- K2MnCr2Se6 (space group C2/m, No. 12): r²SCAN+rVV10 hole mass (along a) 1.1 m_e, hole mass (along b) 1.1 m_e, hole mass (normal to the ab plane) 19 m_e
- Cs2HI (space group R-3m, No. 166): r²SCAN+rVV10 hole mass (in the ab plane) 6.1 m_e, hole mass (along c) 9.1 m_e